{"formula": "Na + Ni system (two neutral atoms in free space)", "case": "lowest of the calculated electronic states", "xc": "scalar-relativistic r²SCAN", "ΔE from the lowest to the next-lowest electronic configuration found at R = 0.7 Å [eV]": 0.64, "ΔE from the lowest to the next-lowest electronic configuration found at R = 0.8 Å [eV]": 0.32, "ΔE from the lowest to the next-lowest electronic configuration found at R = 0.9 Å [eV]": 0.25, "ΔE from the lowest to the next-lowest electronic configuration found at R = 1 Å [eV]": 0.64, "ΔE from the lowest to the next-lowest electronic configuration found at R = 1.5 Å [eV]": 0.70, "ΔE from the lowest to the next-lowest electronic configuration found at R = 1.6 Å [eV]": 0.32}
{"formula": "Kr + Tc system (two neutral atoms in free space)", "case": "lowest of the calculated electronic states", "xc": "scalar-relativistic r²SCAN", "ΔE from the lowest to the next-lowest electronic configuration found at R = 1.1 Å [eV]": 0.67, "ΔE from the lowest to the next-lowest electronic configuration found at R = 1.2 Å [eV]": 0.19, "ΔE from the lowest to the next-lowest electronic configuration found at R = 1.3 Å [eV]": 0.18, "ΔE from the lowest to the next-lowest electronic configuration found at R = 1.4 Å [eV]": 0.57, "ΔE from the lowest to the next-lowest electronic configuration found at R = 1.5 Å [eV]": 0.62, "ΔE from the lowest to the next-lowest electronic configuration found at R = 1.6 Å [eV]": 0.58}
{"formula": "Be + Sr system (two neutral atoms in free space)", "case": "lowest of the calculated electronic states", "xc": "scalar-relativistic r²SCAN", "ΔE from the lowest to the next-lowest electronic configuration found at R = 0.125 Å [eV]": 0.68, "ΔE from the lowest to the next-lowest electronic configuration found at R = 0.15 Å [eV]": 0.65, "ΔE from the lowest to the next-lowest electronic configuration found at R = 0.2 Å [eV]": 0.64, "ΔE from the lowest to the next-lowest electronic configuration found at R = 0.25 Å [eV]": 0.69, "ΔE from the lowest to the next-lowest electronic configuration found at R = 0.3 Å [eV]": 0.39, "ΔE from the lowest to the next-lowest electronic configuration found at R = 0.35 Å [eV]": 0.06}
{"formula": "B + Mn system (two neutral atoms in free space)", "case": "lowest of the calculated electronic states", "xc": "scalar-relativistic r²SCAN", "ΔE from the lowest to the next-lowest electronic configuration found at R = 0.5 Å [eV]": 0.64, "ΔE from the lowest to the next-lowest electronic configuration found at R = 0.6 Å [eV]": 0.22, "ΔE from the lowest to the next-lowest electronic configuration found at R = 0.7 Å [eV]": 0.71, "ΔE from the lowest to the next-lowest electronic configuration found at R = 0.9 Å [eV]": 0.04, "ΔE from the lowest to the next-lowest electronic configuration found at R = 1 Å [eV]": 0.87, "ΔE from the lowest to the next-lowest electronic configuration found at R = 1.3 Å [eV]": 0.61}